Computed values

Formula  Symmetry  Method  Largest atomic moment [μB]  Magnetisation [T]  Lead of parallel spins over the best other order [meV per magnetic atom]
Cs2Co2O5  Cmc2_1  r²SCAN+U  2.79  0.00  -274